DFT results

Task: estimate the rigid-ion Morse (force field) result for Mg3NiO4 (Pm-3m).
Answer: volume 9 Å³/atom

Task: estimate the r²SCAN+D3(BJ) result for BrF3 (Cmc2_1, #36).
Answer: hole mass (harmonic mean over directions) 1.798 m_e